HSE gives O_i near the SiO2/Si0.75Ge0.25(110) interface, Si0.75Ge0.25 strained to Si (within amorphous SiO2, 3.3 Å off interface 1, attached to 2 Si in charge state q = 0, to 2 Si in charge state q = -2) (remark: one site in one model; its rebonding leaves an atom further out short of a bond; this method missed its lab check) an ε(0/-1) − E_VBM, Si0.75Ge0.25 of 0.41 eV, a trap level (0/-1) below E_C of Si0.75Ge0.25 of 0.49 eV, an E_t − E_v (0/-1), a-SiO2 of 4.22 eV and an E_C − E_t (0/-1, a-SiO2) of 3.25 eV.